DFT results

1. NiPtIr$_2$ (I$\bar{4}$m2): PBEsol Debye temperature from elastic constants 392.5 K
2. AlHg$_2$NaS$_4$ (I$\bar{4}$2m): PBEsol Debye temperature from elastic constants 198.7 K
3. Pd$_2$NiTi (P4/mmm): PBEsol Debye temperature from elastic constants 449.4 K
4. HgZnCuBS$_4$ (I$\bar{4}$): HSEsol Debye temperature from elastic constants 348.7 K
5. BaHN (I4mm): optB88-vdW Debye temperature from elastic constants 275.0 K
6. ScNaS$_2$ (R3m): PBEsol Debye temperature from elastic constants 398.8 K
7. Cd2GeO4 (I-42m): AM05 Debye temperature from elastic constants 217.9 K
8. Cu$_2$Ba (P6/mmm): HSE06 Debye temperature from elastic constants 202.8 K